Simulation summary

- HfTiN(11-20) surface (space group P3m1, No. 156), film 15.5 angstroms in thickness: SOGGA work function 3.15 eV